Ge1 Sn1 in Imm2, In dopant on a Sn site (site 1 of 5), 10% In substitution by r2SCAN → a-axis lattice constant 4.269 angstrom, unit-cell edge length b 4.325 angstrom, cell parameter along the c axis 31.18 angstrom, average bond length at the dopant site (4 nearest neighbors) 2.709 angstrom, volumetric strain based on volume per atom -0.316 %
HfTiO4, (001) film, about 7 Å thick (on the ordered crystal's own axes), with Se for the outermost O by HSE06 → E$_{vac}$ − E$_{CBM}$ 4.32 eV
AlInN2 in P-4m2 by PBE → density 5.376 g cm⁻³, average distance from each atom to its closest neighbor 1.991 angstrom, average bond length from In to its 4 closest atoms 2.163 angstrom, average bond length from Al to its 4 closest atoms 1.934 angstrom
(010) As1 B1 Ca1 surface in C2/m, film 7.1 angstroms in thickness by PBEsol → vacuum work function 3.40 eV